Simulation summary

When a short-circuited Ru(0001)/HfO2(111)/Ru(0001) capacitor with a polar Pca2_1 film (6 cation planes thick, hcp Ru strained to fit the film, abrupt single-domain model, polarization counted from cubic fluorite, with 1 O removed for each outermost cation at its top interface, polarized away from the top interface) is calculated with r2SCAN+rVV10 (remark: not checked against measurements), the internal electric field along the film normal (positive along the polarization) is 3.0 MV/cm. We ran RPBE ΔSCF on r2SCAN+rVV10 geometries on a C atom (in C7H9Ru; bonded to 3 H and C) of the adsorbed product of the step Ru(EtCp)2 → Ru(EtCp)* + EtCp* on bare Ru(0001) (coverage 0.99 per nm²) (remark: its lab check passed, but had no case like this; the product may have lower forms) and found that its C 1s core-level binding energy (CLBE, Fermi-level reference, aligned to one measured peak) is 284.82 eV. When N on O's site next to W on Hf's site in HfZrO4 (space group Pc) (an ordered alloy, in its lowest form at each charge) is calculated with DD-r2SCAN (remark: not checked against measurements), the Ω_rel for q = +1 with EF at the valence-band maximum is -2.8 Å³, the relaxation volume in charge state +1 with the Fermi level at the conduction band minimum is -0.7 Å³, the sensitivity of the defect formation energy to biaxial tensile strain in the (001) plane, charge state +1, electron chemical potential at the VBM is 41 meV/% and the slope of defect formation energy vs. tensile strain, uniaxial stress along [100], charge +1, Fermi level at the valence band edge is -26 meV/%. We ran HSE06 on a trivalent silicon defect bonded to three oxygen atoms near the SiO2/Si(001) interface in model 4 (3.3 Å into the amorphous SiO2 from interface 1, total charge 0, reaction: Si• + H2O → Si-OH + H) (remark: one path at one site in one model; the bonds that change differ from those named; a higher saddle may be missing; only one step of a longer route, starting from an intermediate; not checked against measurements) and found that its energy of the transition state with respect to the neutral dangling bond plus free H2O is 0.32 eV. We ran HSE06+D3(BJ) on an O vacancy near the interface of amorphous SiO2 on single-layer MoS2 (5.5 Å from interface 2 in a-SiO2, coordinated by 2 Si) (remark: one site in one model; this method missed its lab check) and found that its 29Si isotropic hyperfine interaction at the main spin-bearing atom, charge state +1 is -1186.5 MHz. We ran HSE06 on a Ge dangling bond (backed by three Ge) near the interface of Al2O3 on Ge(001) (0.6 Å into the Ge from interface 2, the lower (001) face of Ge against Al2O3, total charge 0, reaction: Ge• + HCl → Ge-Cl + H) (remark: one path at one site in one model; not checked against measurements) and found that its ΔE_rxn (separated reactants → separated products) is 1.98 eV. We ran harmonic transition-state theory on RPBE//rev-vdW-DF2 on the elementary step cyclo[CH2CH2CH2CH2CH2CH2CH2CH2]* → cyclo[CH2CH2CH2CH2CH2CH2CH2CH]* + H* on η2-phase CuAl(001) with mixed Al/Cu termination (lattice setting b < c < a) and found that its log10 of the backward rate constant in site⁻¹ s⁻¹ at 300 °C and unit coverages is 0.8 and its log10 of the probability of reaction per surface impingement from the gas at 300 °C is -19.7. When silver at the zinc position in tetragonal MgZnSe2 (space group P-4m2) (ordered alloy) is calculated with HSE06 (remark: less sure for a partly filled d or f shell; the host's gap may be too narrow), the E(0/-) - E_VBM is 0.70 eV and the E_CBM - E(0/-) is 2.24 eV. When a C atom (bonded to 3 H and C; one of 2 alike) of intact adsorbed acetylacetone (enol) on bare NiSi(010), in the setting Pnma, whose b is the shortest axis (coverage 0.89 per nm²) is calculated with PBEsol ΔSCF on r2SCAN+rVV10 geometries (remark: not checked against measurements; the thin slab distorts; the surface is metastable, as it has a lower form), the core-level C 1s binding-energy shift (relative to C bonded to 3 H and C in gaseous Hacac, a mean over 2 such atoms, after adding the adsorbate-free surface's work function) is -1.22 eV. We ran RPBE//rev-vdW-DF2 on I elimination from adsorbed SiF2I2 to adsorbed SiF2I on Si-terminated ZrSi2(021) (lattice axes c < a < b) (remark: the saddle has no imaginary mode on a rigid slab; the saddle is mainly another motion than the bond's breaking; the reactant is unbound in this method, so this means little) and found that its activation barrier relative to the adsorbed reactant is 0.19 eV. When a defect pair of iron at the gallium position and germanium at the gallium position in β-Ga2O3 (charge 0, spin 2, on the Ga site with 4 O at a mean 1.84 Å and the Ga site with 6 O at a mean 2.00 Å, about C1 symmetry, nucleus: O with 3 Ga at 1.84 to 2.02 Å and 1 Fe at 2.19 Å, 2.19 Å from the atom with the most spin) is calculated with DD-PBE0 on HSE06 geometries (remark: the sign means little, as η is near 1), the ¹⁷O quadrupole coupling constant is 3.37 MHz. We ran optB88-vdW//rev-vdW-DF2 on NH3 on Ir(111) with 2.9 preadsorbed PF3 per nm² (A = 1.03 nm²) (remark: the same calculation in rev-vdW-DF2 missed its lab check on clean surfaces) and found that its binding energy to the surface (negative if bound) is -1.33 eV and its change in E_ads with respect to the pristine surface (positive = less strongly bound) is -0.06 eV. We ran HSE06 on N substituting for O near the a-Al2O3/a-InGaZnO4 interface (distance to interface 2 = 1.8 Å, in a-InGaZnO4, nearest neighbors 2 × In, 2 × Zn) (remark: one site in one model; this method missed its lab check) and found that its 14N isotropic hyperfine interaction at the main spin-bearing atom, charge state 0 is 27.0 MHz. When silicon on the titanium site in an amorphous HfO2/amorphous SiO2 stack between TiN(001) electrodes with 1.7 excess oxygen atoms per nm² (in the electrode's outer plane at interface 1 (with the amorphous HfO2), at a site bonded to 5 N + 1 O, 8.6×10¹³ per cm²) is calculated with r²SCAN (remark: one site in one model; not checked against measurements), the energy of formation with respect to silicon and hexagonal close-packed titanium, evaluated at the electrode Fermi level is 3.62 eV. When Be on Si's site in 4H-SiC (space group P63mc) (4H polytype, charge -1, spin 1/2, on the hexagonal site of Si, about Cs symmetry, nucleus: C with 4 Si at 1.88 to 1.90 Å, 2.95 Å from the atom with the most spin) is calculated with r2SCAN on HSE06 geometries (remark: in a test radical the isotropic part was over 25% off the all-electron value), the ¹³C Fermi contact term a is 13.5 MHz and the anisotropic ¹³C HFC A_aniso (A∥ = A_iso + 2A_aniso) is 4.53 MHz. We ran PBEsol ΔSCF on HSE06 geometries on a Si atom (bonded to 1 H at 1.48 Å, 2 O at 1.64 to 1.65 Å and 1 Si at 2.31 Å; bonded to the added H; 0.2 Å into the Si0.5Ge0.5 from the interface) at interstitial H (charge 0; spin moment 1 μB; 0.6 Å into the amorphous SiO2 from the interface) in a stack of film of SiO2 on (001) Si0.5Ge0.5 fully strained to Si (remark: atoms' shifts narrowly missed their lab check; one small model of the interface; the alloy is an ordered stand-in; includes a wider rearrangement of the stack; the frozen core made Si's shifts 12% too large in test molecules) and found that its initial-state term of ΔEB(Si 2p) relative to the same atom in the defect-free model is -0.19 eV and its final-state component of the Si 2p CLS vs. the same atom in the defect-free cell is -0.06 eV. We ran ωB97X-D3(BJ) on the transition state of the gas-phase oxidative addition Mo(EtCp)2 + CH3OH → MoH(CH3O)(EtCp)2 (singlet reaction channel) and found that its magnitude of ν_imag is 1334 cm⁻¹ and its Hirshfeld fragment charge (first reactant) is 0.16 e. We ran PBEsol on monoclinic P21/c ZrO2 co-doped with Zn (3.12%) and Mo (3.12%) on the cation sublattice (zero stress, one Zr30ZnMoO64 special quasirandom structure (SQS)) (remark: not checked against measurements) and found that its energy relative to the polar orthorhombic Pca2_1 phase is -48.4 meV per formula unit. When the gas-phase dissociative ionization e⁻ + CrO2H(NMe2) → Cr(O)H(NMe2) + O⁺ + 2 e⁻ is calculated with r2SCAN-D4//ωB97X-D3(BJ) (remark: not checked against measurements; the double hybrid and the other functionals disagree), the 0 K thermochemical threshold energy is 19.54 eV. When chromium in an interstitial position in cubic MgZn7Se8 (space group F-43m) (ordered alloy) is calculated with DD-RSH-CAM (remark: a lower state may be missing; less sure for a partly filled d or f shell; this method missed its lab check), the E(2+/+) - E_VBM is 1.51 eV and the E_CBM - E(2+/+) is 1.69 eV. We ran r²SCAN on lithium at the gallium position in GaAs (charge -2, Td symmetry, atom: the defect's Li, with 4 As as neighbours) and found that its Einstein wavenumber ν̃_E in the stiffest direction with the remaining atoms held fixed is 436 cm⁻¹, its ν̃_E (intermediate-stiffness axis, all other atoms fixed) is 436 cm⁻¹ and its lowest vibrational wavenumber from the single-atom partial Hessian (all other atoms frozen) is 436 cm⁻¹. When chromium at the titanium position in antiferrodistortive SrTiO3 (charge -1, spin 3/2, about C1 symmetry, nucleus: O with 1 Ti at 1.87 Å, 1 Cr at 1.98 Å and 3 Sr at 2.67 to 2.76 Å, 1.98 Å from the atom with the most spin, mean of 3 alike) is calculated with PBEsol on HSE06 geometries (remark: some of the distortion may be the host's own; its structure isn't quite that of the measured centre), the ¹⁷O isotropic hyperfine coupling constant is 2.87 MHz, the ¹⁷O anisotropic HFCC A_aniso (A∥ = A_iso + 2A_aniso) is 0.83 MHz, the ¹⁷O quadrupole coupling constant is -1.67 MHz and the N↑ − N↓ in the atom's Voronoi cell is 0.021 electrons. We ran HSE06 on r2SCAN+rVV10 geometries on 4L GaS (AbbA/BccB/CbbC/BccB) (anion positions in capital letters, lowest atomic plane first) (remark: not checked against measurements) and found that its layer 1 character of the conduction-band minimum (bottom layer = 1) is 7 %, its layer 2 character of the conduction-band minimum (bottom layer = 1) is 35 %, its layer 3 character of the conduction-band minimum (bottom layer = 1) is 42 % and its layer 4 character of the conduction-band minimum (bottom layer = 1) is 15 %. When F on O's site next to a vacancy of La in rhombohedral LaAlO3 (space group R-3c) (in its lowest form at each charge) is calculated with HSEsol (remark: rough, as the host's stress is far from linear; not checked against measurements), the linear pressure coefficient of ε(0/-1) − E_VBM is -2 meV/GPa and the pressure coefficient of the depth of the (0/-1) charge transition level below the conduction band edge is -9 meV/GPa.